First-principles data

With DFT-r2SCAN, we obtain for Pd8SiBi2 in #12 a spectral width of the indefinite-permittivity range of 0.00 eV and a mean imaginary part of the interband dielectric function from 800 to 2500 nm of 39.